{"formula": "ordered Mg0.5Zn0.5O", "sg": "R-3m", "case": "neutral O vacancy (V_O), 64-atom cell, from the pure elements", "xc": "DFT-r2SCAN", "defect formation enthalpy ΔHf [eV]": 5.6}
{"formula": "4H-SnS2", "case": "nanosheet, 4 layers", "expt.": "SnS2 (P-3m1): electron affinity = 4.16 eV (single crystal, 300 K, slight surface contamination, possible band bending, XPS and IPES)", "xc": "DFT (LDA)", "remark": "doubtful", "EA [eV]": 5.7}
{"formula": "ordered GaP0.4As0.6(010) surface", "sg": "Cm", "case": "7.9 Å film", "xc": "PBEsol+D3", "EA [eV]": 4.1}
{"formula": "ordered AgGa0.5Al0.5O2", "sg": "P-3m1", "case": "Si incorporated on the Ga sublattice (Si_Ga), 1 in 4", "xc": "MACE-MPA-0 (machine-learned potential)", "substitutional energy [eV]": -1.8}
{"formula": "intermetallic PdSn4", "case": "(110)-oriented slab, about 8 Å thick", "xc": "DFT-r2SCAN", "remark": "doubtful", "average DOS within approximately ±0.2 eV of the Fermi level [states/eV per atom]": 0.414}
{"formula": "Hf2ZrS6", "sg": "C2/m", "xc": "PET-OMat-S+D3(BJ) (machine-learned potential)", "Hill-averaged shear modulus GH [GPa]": 28.67, "Young's modulus E in the Hill approximation [GPa]": 70.11}
{"formula": "Br5 Cl1 Cr1 V1", "case": "nanosheet", "xc": "DFT-PBE", "remark": "doubtful", "E_vac − E_VBM [eV]": 5.6}
{"formula": "α-WB", "sg": "I41/amd", "case": "(110) surface, 6.7 Å film", "xc": "DFT-PBE", "mean NN distance [Å]": 2.017, "extent of the slab's atomic coordinates along the surface normal [Å]": 5.419, "shortest interatomic contact [Å]": 1.784}
{"formula": "C3 Ge2 Si3 Sn2", "sg": "Cm", "case": "neutral Ge vacancy (V_Ge) (3-fold site), 30-atom cell", "xc": "DFT-PBEsol", "average DOS within approximately ±0.4 eV of the Fermi level [states/eV per atom]": 0.179}
{"formula": "lithium manganese arsenide LiMnAs", "sg": "P4/nmm", "case": "neutral Mn vacancy (V_Mn), 24-atom cell, from the pure elements", "xc": "PET-OMat-S (machine-learned potential)", "defect formation enthalpy ΔHf [eV]": 1.1}
{"formula": "Al1 B2 P3(11-20) surface", "sg": "P3m1", "case": "3.4 Å film", "xc": "PBE+D3", "E_vac − E_VBM [eV]": 5.7}
{"formula": "intermetallic BiPd", "sg": "P6_3/mmc", "xc": "DFT-PBE", "formation energy [eV atom⁻¹]": -0.3}
{"formula": "Cu1 S1 Se1", "sg": "Pmn2_1", "xc": "DFT-PBE", "density ρ [g/cc]": 5.269, "mean NN distance [Å]": 2.287, "a-axis lattice constant [Å]": 3.705, "lattice parameter b [Å]": 4.908, "c-axis lattice parameter [Å]": 6.052, "average distance from S to the nearest atom [Å]": 2.213}
{"formula": "Ti2VN3", "sg": "I4/mmm", "case": "Fe substituting for V, 1 in 5", "xc": "DFT-r2SCAN", "a-axis lattice constant [Å]": 2.983, "c-axis lattice parameter [Å]": 12.66, "⟨d⟩ from the doped site to its 6 NNs [Å]": 2.136, "change in cell volume per atom [%]": 1.499}
{"formula": "Ge1 O4 Zr1(010) surface", "sg": "Cmmm", "case": "13.4 Å film", "xc": "DFT-PBEsol", "calculated lowest direct bandgap [eV]": 1.197}
{"formula": "ordered Si0.5Ge0.25Sn0.25", "sg": "P3m1", "xc": "DFT-HSE06", "calculated lowest direct bandgap [eV]": 0.156}